DFT results

compound  case  functional  remark  result
bare TiN (100) substrate  Cl atom (bonded to Si, and to Ti of the surface; Cl-Si 2.24 Å, Cl-surface Ti 2.62 Å; one of 2 alike) of intact adsorbed Si2Cl6, adsorbed at an areal density of 0.86/nm²  r2SCAN ΔSCF on r2SCAN+rVV10 geometries  its lab check passed, but had no case like this; partly dissociated, with a bond stretched by over 18%  Cl 2p3/2 XPS peak position on a Fermi-referenced binding-energy scale calibrated with one measured line 199.43 eV
bare Mo(110) slab  Cl atom (bonded to Si, and to Mo of the surface; one of 4 alike) of intact adsorbed Si2Cl6, adsorbed at an areal density of 0.89/nm²  r2SCAN ΔSCF on r2SCAN+rVV10 geometries  its lab check passed, but had no case like this; at best metastable, as a reacted form is lower  Cl 2p3/2 XPS peak position on a Fermi-referenced binding-energy scale calibrated with one measured line 200.62 eV
0.25 ML O(hcp)/Ru(0001)-(2×2)  Cl atom (bonded to Al, and to Ru of the surface) of intact adsorbed AlMe2Cl, adsorbed at an areal density of 0.99/nm²  RPBE ΔSCF on r2SCAN+rVV10 geometries  its lab check passed, but had no case like this  Cl 2p3/2 XPS peak position on a Fermi-referenced binding-energy scale calibrated with one measured line 198.47 eV
Ir(111), with a quarter layer of O in fcc hollows (2×2)  Cl atom (bonded to Si; one of 3 alike) of intact adsorbed SiCl4, coverage 0.98 per nm²  PBEsol ΔSCF on r2SCAN+rVV10 geometries  its lab check passed, but had no case like this; at best metastable, as a reacted form is lower  Cl 2p3/2 XPS peak position on a Fermi-referenced binding-energy scale calibrated with one measured line 200.02 eV
a-SiO2 (4.1 OH/nm²)  Cl atom (bonded to Zr; one of 4 alike) of intact adsorbed ZrCl4, adsorbed at an areal density of 0.69/nm²  PBEsol ΔSCF on r2SCAN+rVV10 geometries  its lab check passed, but had no case like this; one small patch, and a learned potential made the glass; the surface is metastable, as it has a lower form  Cl 2p3/2 binding energy (referenced to the vacuum level of the adsorbate-free surface, calibrated to one measured line) 204.09 eV
amorphous Al2O3 bearing 7.2 fluorine atoms per square nanometer  Cl atom (bonded to Zr; one of 3 alike) of intact adsorbed ZrCl4, adsorbed at an areal density of 0.90/nm²  r2SCAN ΔSCF on r2SCAN+rVV10 geometries  its lab check passed, but had no case like this; one small patch, and a learned potential made the glass; the surface is metastable, as it has a lower form; a bond of the surface opens  Cl 2p3/2 binding energy (referenced to the vacuum level of the adsorbate-free surface, calibrated to one measured line) 204.87 eV
clean (010) face of orthorhombic NiSi (Pnma, shortest axis b)  Cl atom (bonded to Mo, and to Ni of the surface) of intact adsorbed MoOCl4, adsorbed at an areal density of 0.89/nm²  PBEsol ΔSCF on r2SCAN+rVV10 geometries  its lab check passed, but had no case like this; the thin slab distorts; the surface is metastable, as it has a lower form; at best metastable, as a reacted form is lower  Cl 2p3/2 XPS peak position on a Fermi-referenced binding-energy scale calibrated with one measured line 198.42 eV
a-HfO2 (6.7 OH/nm²)  Cl atom (bonded to Mo; one of 2 alike) of intact adsorbed MoOCl4, adsorbed at an areal density of 0.84/nm²  PBEsol ΔSCF on r2SCAN+rVV10 geometries  its lab check passed, but had no case like this; one small patch, and a learned potential made the glass; at best metastable, as a reacted form is lower; a bond of the surface opens; less sure, as electrons probably drifted into a level that the hole pulls down  Cl 2p3/2 binding energy (referenced to the vacuum level of the adsorbate-free surface, calibrated to one measured line) 203.26 eV